Calculated properties

At the HSE06 ΔSCF on r²SCAN geometries level, a nearest-neighbor S_O–Si_Hf pair in monoclinic HfO2 (charge 0, on the O site with 4 Hf at 2.14 to 2.25 Å, atom: S with 1 Si at 2.20 Å, 3 Hf at 2.50 to 2.61 Å and 4 O at 2.66 to 2.84 Å, part of the defect) (remark: such values missed their lab check, which had only other elements) shows a S 2p XPS chemical shift vs. S on the O site (q = 0) of 0.64 eV.